First-principles data

With AM05, we obtain for MnHgSSe in R3m (remark: doubtful: it relaxed to a cell whose proportions differ from the given one's by over 8%) a mean atomic volume of 18.8 Å^3/atom.
Calculations on Pb₃Si in R3m with LDA yield a mean atomic volume of 32.3 Å^3/atom.
Calculations on CoIr in R-3m (+3.6% strain applied along the [11-20] axis) with PET-OMat-S (machine-learned potential) yield a mean atomic volume of 13.2 Å^3/atom.
With PBEsol, we obtain for CaSeO4 in P6222 a mean atomic volume of 16.2 Å^3/atom.